With rev-vdW-DF2, we obtain for CH₃C(O)O* dissociation to CH₂C(O)O* + H* at the (100) surface of iridium a C-H bond length in the transition state (breaking bond) of 1.33 Å, a ν_imag of the transition state (magnitude, slab frozen) of 381 1/cm, a transition-state net Bader charge of the adsorbate of -0.62 e and a ZPE correction to Ea,fwd of -0.15 eV.
Calculations on the reaction CH2CH* → C2H2* + H* on Si-terminated ZrSi2(021) (axes c < a < b) with rev-vdW-DF2 yield a C-H bond length in the transition state (breaking bond) of 1.58 Å, a ν_imag of the transition state (magnitude, slab frozen) of 872 1/cm, a transition-state net Bader charge of the adsorbate of -1.59 e and a ZPE correction to Ea,fwd of -0.18 eV.